Crystal & Case & Functional & Remark & Rising-edge energy at 0.25 Mb in the O K-edge absorption spectrum [eV] & Centroid energy of the O K-edge absorption spectrum between 528 and 548 eV [eV] & Oxygen K-edge absorption peak energy (1st of 2 peaks) [eV] & Photon energy of O K-edge absorption peak 2 of 2 [eV] \\
\hline
amorphous In$_{2}$O$_{3}$ & O atom (of a hydroxyl; neighbours In at 2.14 Å (which has 5 O), In at 2.28 Å (5 O), In at 2.34 Å (6 O); H at 1.027 Å; 1.03 Å from the defect) at interstitial H (charge +1; as a hydroxyl; nearest metals In at 2.6 Å, In at 2.7 Å, In at 2.7 Å, In at 2.9 Å and In at 2.9 Å), broadening width 1 eV, energies corrected to reproduce the experimental peak in ZnO & LAK with a full core hole on r²SCAN geometries & such values missed their lab check; a learned potential made the glass & 533.22 & 539.36 & 534.8 & 539.5 \\